Crystal, System, Functional, Remark, Result
clean α-Al2O3(0001), "F atom (bonded to Ti, and to Al of the surface; one of 3 alike) of intact adsorbed TiF4, adsorbed at a surface density of 0.73 × 10¹⁴ per cm²", r2SCAN+rVV10, "partly dissociated, with a bond stretched by over 18%", F–Ti bond length 2.08 Å; F–Al bond length to the surface 1.75 Å; vertical distance above the highest heavy atom of the adsorbate-free surface 1.9 Å
"hydroxylated monoclinic HfO2(-111), with 2.3 terminal OH and 2.3 bridging OH per nm²", "F atom (bonded to Ti; accepting an H bond from O; one of 2 alike) of intact adsorbed TiF4, coverage 0.76 per nm²", r2SCAN+rVV10, -, F–Ti bond length 1.82 Å; H-to-acceptor distance in the hydrogen bond received from oxygen 1.74 Å; vertical distance above the highest heavy atom of the adsorbate-free surface 1.4 Å